First-principles data

Compound; Space group; experiment; Method; Result
SrGe2As2; P4_2mc, No. 105; -; hybrid DFT (HSE06); computed minimum direct energy gap 0.78 eV
HfCaO3; R-3, No. 148; -; hybrid DFT (HSE06); "computed minimum direct energy gap 6.74 eV; computed band gap in the presence of spin-orbit coupling 6.66 eV"
α-Al2O3; R-3c, No. 167; band gap 8.7 eV (α, single crystal); hybrid DFT (HSE06); computed minimum direct energy gap 8.10 eV
CdZn4Si2O10; C222_1, No. 20; -; DFT (r2SCAN); computed minimum direct energy gap 1.81 eV